Simulation summary

Crystal	Case	Functional	Remark	Reaction energy of the ligand's uptake [eV]
α-PdCl₂(110) surface	reaction Pd* + NH3(g) → Pd(NH3)* at a top Pd atom (originally bonded to 4 Cl), 1.55 nm^2 surface supercell	rev-vdW-DF2//r²SCAN+rVV10	not checked against measurements	-0.52
chlorine-terminated m-HfO₂(1̄11) with a Cl surface density of 9.2 nm⁻²	reaction Hf* + Cl* + CH3OH(g) → Hf(OCH3)* + HCl(g) at a top Hf atom (originally bonded to 4 O and 3 Cl), 1.31 nm^2 surface supercell	RPBE//r²SCAN+rVV10	not checked against measurements; includes the strain of a crowded layer; may include a rearrangement of the surface	-0.24
bare (101̄0) surface of wurtzite ZnO	reaction Zn(hfac)* + Hhfac(g) → Zn(hfac)2* + H* (on O) at a top Zn atom (originally bonded to 3 O), 1.34 nm^2 surface supercell	rev-vdW-DF2//r²SCAN+rVV10	not checked against measurements; a state may be metastable; crowded by its periodic images	-1.46
(110)-oriented MgF₂ surface	reaction Mg* + F* + CH4(g) → Mg(CH3)* + HF(g) at a top Mg atom (originally bonded to 5 F), 1.58 nm^2 surface supercell	HSE06-D3(BJ)//r²SCAN+rVV10	not checked against measurements; a state may be metastable	3.41